Computed values

- NaCoAs in P4/nmm: r2SCAN meta-GGA (remark: the magnetic order is undecided) highest magnetic moment on any atom 1.16 μ_B, saturation magnetisation μ_0M_s 0.00 T, magnitude of the spin polarisation P at the Fermi energy 0.00 %, energy of the lowest non-ferromagnetic order relative to the ferromagnetic state -1 meV per magnetic atom
- CrBi3As in P21: r2SCAN+rVV10 highest magnetic moment on any atom 2.88 μ_B, saturation magnetisation μ_0M_s 0.00 T, magnitude of the spin polarisation P at the Fermi energy 2 %, energy of the lowest non-ferromagnetic order relative to the ferromagnetic state -51 meV per magnetic atom